Calculated properties

compound & space group & system & theory & remark & result \\
\hline
MoRu4Ge3 & I4/mmm, #139 & - & PET-OMat-S (machine-learned potential) & - & lowest zone-center optical phonon frequency (negative if imaginary) 98.35 cm^-1 \\
ZnIn2Se4 & R3m, #160 & - & SevenNet-0+D3(BJ) (machine-learned potential) & - & C44 4.33 GPa; VRH Poisson's ratio 0.392 \\
Cs4Au2PBi & Amm2, #38 & - & HSE06 & - & volume per atom 41 Å³ per atom \\
C4H5AsO4S & P-1 & - & rVV10 & doubtful & b lattice parameter 7.424 Å \\
Al3B3N5Sb & Cm, #8 & - & PBEsol+D3(BJ) & - & theoretical energy gap 0.0 eV \\
CoGe2 & C2/m, #12 & - & RPA@r2SCAN & doubtful: it includes the strain energy of another functional's geometry & formation energy from the elements 0.0 eV per atom \\
Hf2CrSi2 & C2/m, #12 & alternating spin-up and spin-down (010) planes & PBEsol & - & volume per atom 16 Å³ per atom \\
V4FeTe4 & I4/m, #87 & - & PBEsol & - & magnetic moment per atom 0.2 μB/atom \\
CaLaPd2Pb2 & P-3m1, #164 & - & PBEsol & - & C33 68.36 GPa; C44 30.81 GPa; VRH Poisson's ratio 0.317; longitudinal acoustic velocity (polycrystalline average) 3.377 km/s; transverse elastic wave velocity in the polycrystal 1.750 km/s; θD from elastic constants 203.9 K \\
HfZrSbP & P-6m2 & - & HSE06 & - & theoretical energy gap 0.0 eV \\
Ti3NbN & Pm-3m, #221 & - & RPA@r2SCAN & - & formation energy from the elements -0.7 eV per atom \\
YZn2SbO6 & R3, #146 & - & PBEsol & - & C33 196.8 GPa; C44 64.39 GPa; VRH Poisson's ratio 0.317; longitudinal acoustic velocity (polycrystalline average) 6.216 km/s; transverse elastic wave velocity in the polycrystal 3.218 km/s; θD from elastic constants 470.2 K \\